Simulation summary

- CaAgSeBr (R-3m): r2SCAN+rVV10 electrons per atom (filled shells, Ag 4d) 9.9, band centre from the valence band top (filled shells, Ag 4d) -3.24 eV, electrons per atom (filled shells, Se 4p) 5.2, band centre from the valence band top (filled shells, Se 4p) -2.26 eV, electrons per atom (filled shells, Br 4p) 5.7, band centre from the valence band top (filled shells, Br 4p) -2.64 eV
- Y-Ir-Ag compound Y₃Ir₂Ag (No. 123): r²SCAN reflectance (450 nm) 34 %, reflectance (550 nm) 47 %, reflectance (633 nm) 59 %, reflectance (650 nm) 60 %
- KCu₂Se₂O₁₀H₂ (No. 12): r²SCAN volume 15.2 Å³ per atom
- La2CeN3 (C2/c): r²SCAN mean Bader charge (La) 1.75 e, mean Bader charge (Ce) 1.86 e, mean Bader charge (N) -1.78 e
- CsCuF4 (I4/mcm): r²SCAN electron mass (in the ab plane) 19 m_e, electron mass (along c) 6.3 m_e
- lead lutetium gold sulfide (PbLuAuS₃) (No. 63): r²SCAN volume 24.5 Å³ per atom
- NaBiWO4(SeO4) (I-4): r²SCAN nearest neighbours (Se–O) 1.65 Å, nearest neighbours (W–O) 1.79 Å, nearest neighbours (Bi–O) 2.40 Å, nearest neighbours (Na–O) 2.49 Å
- CH₄CsN₃ (No. 62): r2SCAN+rVV10 energy above hull 0.0 meV/atom, cohesive energy 3.99 eV/atom, density 3.24 g/cm³
- C₁₀H₈N₄O₃S (No. 4): r2SCAN+rVV10 electrons per atom (filled shells, C 2p) 2.7, band centre from the valence band top (filled shells, C 2p) -4.91 eV, electrons per atom (filled shells, H 1s) 0.7, band centre from the valence band top (filled shells, H 1s) -5.64 eV, electrons per atom (filled shells, O 2p) 4.8, band centre from the valence band top (filled shells, O 2p) -3.04 eV
- C24H20N4 (I-42m): r2SCAN+rVV10 bulk modulus 14 GPa
- SrMg5In6 (Cmmm): r²SCAN mean Bader charge (Sr) 1.21 e, mean Bader charge (Mg) 1.32 e, mean Bader charge (In) -1.30 e
- calcium cobalt manganese oxide (CaCo₂Mn₄O₁₂) (No. 1): r2SCAN+U+rVV10 electron mass within layers 1.9 m_e, electron density of states mass 3.1 m_e, effective density of conduction states at 300 K 1.3e+20 per cm³, distance to the next conduction band of its spin 0.02 eV, distance to the conduction bottom of the other spin 0.53 eV, hole mass 4.5 m_e
- BiSc₄PTe₂ (No. 10): r²SCAN interband ε2 (3 eV) 11, interband ε2 (5 eV) 8.8
- hafnium iron carbide (HfFeC) (No. 189): r²SCAN states at the Fermi level 0.30 per eV per atom
- C2H3InO5 (I-42d): r2SCAN+rVV10 bulk over shear modulus 3.89, longitudinal sound speed 4.09 km/s, transverse sound speed 1.79 km/s, mean sound speed 2.02 km/s, Debye temperature 274 K, minimum lattice thermal conductivity 0.89 W/(m K)
- SrRu2GeP (I4mm): r²SCAN states at the Fermi level per eV per atom of its element (Sr 4d) 0.25, states at the Fermi level per eV per atom of its element (Ru 4d) 0.61, states at the Fermi level per eV per atom of its element (Ge 4s) 0.046, states at the Fermi level per eV per atom of its element (Ge 4p) 0.22, states at the Fermi level per eV per atom of its element (P 3p) 0.20